Simulation summary

Cl–Si(100)(2×1) with one Si–Cl bond per dimer atom, surface Si atom (bonded to 3 Si, and to F of the adsorbate; 3.3 Å below the adsorbate-free surface's top heavy atom) beside reacted ClF3 (split into Cl (on Si) and 3 × F (on Si)), coverage 0.85 × 10¹⁴ cm⁻² by r2SCAN ΔSCF on r2SCAN+rVV10 geometries (remark: other products may be lower) → Si 2p3/2 core-electron binding energy (CEBE) from the adsorbate-free substrate's vacuum level on a scale anchored to one measured line 105.94 eV, Si 2p3/2 CLS relative to the substrate component 1.02 eV, Si 2p3/2 XPS shift due to initial-state effects, measured from the substrate's own peak 0.66 eV, ΔBE_final(Si 2p3/2) vs. substrate peak 0.36 eV
amorphous SiO₂ with 4.1 Si-CH₃ groups/nm², surface Si atom (bonded to 3 O, and to O of the adsorbate; 1.1 Å below the adsorbate-free surface's top heavy atom) beside reacted acetylacetone (enol) (turned into C6H11O2 (with CH3 from the slab, on Si)), coverage 0.69 × 10¹⁴ cm⁻² by r2SCAN ΔSCF on r2SCAN+rVV10 geometries (remark: its lab check passed, but had no case like this; one small patch, and a learned potential made the glass; other products may be lower) → Si 2p3/2 core-electron binding energy (CEBE) from the adsorbate-free substrate's vacuum level on a scale anchored to one measured line 107.94 eV, Si 2p3/2 CLS relative to the substrate component -0.15 eV, Si 2p3/2 XPS shift due to initial-state effects, measured from the substrate's own peak -0.17 eV, ΔBE_final(Si 2p3/2) vs. substrate peak 0.02 eV